{"compound": "BaLaP2O8", "space_group": "#164", "method": "PBEsol", "min. optical phonon freq. at Γ (imag. as negative) [cm⁻¹]": -42.70}
{"compound": "Al4P3Bi", "space_group": "#121", "method": "PET-OMAD-S (machine-learned potential)", "min. optical phonon freq. at Γ (imag. as negative) [cm⁻¹]": 78.79}
{"compound": "Zr4W", "space_group": "#87", "method": "GAM", "min. optical phonon freq. at Γ (imag. as negative) [cm⁻¹]": 86.18}
{"compound": "C2As2O6S2", "space_group": "#15", "system": "pressurized to 6 GPa", "method": "HSE06+D3(BJ)", "min. optical phonon freq. at Γ (imag. as negative) [cm⁻¹]": 34.82}
{"compound": "WNi3", "space_group": "#223", "method": "EAM (force field)", "min. optical phonon freq. at Γ (imag. as negative) [cm⁻¹]": 63.76}
{"compound": "MgAu2SiSe4", "space_group": "#121", "method": "r²SCAN", "min. optical phonon freq. at Γ (imag. as negative) [cm⁻¹]": -39.32}
{"compound": "Nb2Co3Al", "space_group": "#123", "method": "PBEsol", "min. optical phonon freq. at Γ (imag. as negative) [cm⁻¹]": 110.3}
{"compound": "ZrBi2Sb", "space_group": "Cmc21", "method": "PBEsol", "min. optical phonon freq. at Γ (imag. as negative) [cm⁻¹]": 43.08}
{"compound": "PtCuPTe2", "space_group": "Cmc21", "method": "PBEsol", "min. optical phonon freq. at Γ (imag. as negative) [cm⁻¹]": 49.62}
{"compound": "Mg5VO6", "space_group": "#12", "method": "PET-OMat-S (machine-learned potential)", "min. optical phonon freq. at Γ (imag. as negative) [cm⁻¹]": 248.5}
{"compound": "C10H6Tl2F4N4", "space_group": "#12", "method": "r2SCAN+D3(BJ)", "min. optical phonon freq. at Γ (imag. as negative) [cm⁻¹]": 18.93}
{"compound": "La2Pd3CuGa4", "space_group": "#115", "method": "PET-OMAD-S (machine-learned potential)", "remark": "doubtful: it relaxed to a cell whose proportions differ from the given one's by over 8%", "min. optical phonon freq. at Γ (imag. as negative) [cm⁻¹]": 34.16}
{"compound": "ZnPbHg6S8", "space_group": "#6", "method": "PET-OMAD-S (machine-learned potential)", "min. optical phonon freq. at Γ (imag. as negative) [cm⁻¹]": 16.67}
{"compound": "C8O4S2", "space_group": "Pnnm", "method": "r2SCAN+D4", "min. optical phonon freq. at Γ (imag. as negative) [cm⁻¹]": 33.40, "average electronic part of the relative permittivity": 3.451, "zero-frequency electronic refractive index (directional average)": 1.858}
{"compound": "SnS2", "system": "sheet, +2.4% biaxial strain in its plane", "method": "PET-OMAD-S (machine-learned potential)", "min. optical phonon freq. at Γ (imag. as negative) [cm⁻¹]": 191.3}
{"compound": "MgZn2O3", "space_group": "#156", "system": "uniaxially strained by +2.4% along [11-20], zero transverse strain", "method": "r²SCAN", "min. optical phonon freq. at Γ (imag. as negative) [cm⁻¹]": 58.30, "average electronic part of the relative permittivity": 3.750, "zero-frequency electronic refractive index (directional average)": 1.937}
{"compound": "C2H4O2SSe", "space_group": "#7", "system": "pressurized to 6 GPa", "method": "r2SCAN+D3(BJ)", "min. optical phonon freq. at Γ (imag. as negative) [cm⁻¹]": 45.56}
{"compound": "TiGaBr6", "space_group": "#148", "method": "SevenNet-0 (machine-learned potential)", "min. optical phonon freq. at Γ (imag. as negative) [cm⁻¹]": -26.66}
{"compound": "HfSnMgN", "space_group": "#63", "method": "rVV10", "min. optical phonon freq. at Γ (imag. as negative) [cm⁻¹]": -228.8}
{"compound": "Fe4TiSi3", "space_group": "#123", "method": "PBEsol", "min. optical phonon freq. at Γ (imag. as negative) [cm⁻¹]": 207.9}
{"compound": "CrAl12", "space_group": "#204", "method": "SevenNet-l3i5 (machine-learned potential)", "min. optical phonon freq. at Γ (imag. as negative) [cm⁻¹]": 143.5}
{"compound": "La3RhTe2", "space_group": "#139", "method": "HSE06", "min. optical phonon freq. at Γ (imag. as negative) [cm⁻¹]": -34.90}
{"compound": "RhPt3", "space_group": "#221", "system": "+2.4% equibiaxial strain in (001)", "method": "PET-OMat-S (machine-learned potential)", "min. optical phonon freq. at Γ (imag. as negative) [cm⁻¹]": 100.7}
{"compound": "Fe7Co", "space_group": "#139", "method": "SevenNet-0 (machine-learned potential)", "min. optical phonon freq. at Γ (imag. as negative) [cm⁻¹]": 105.4}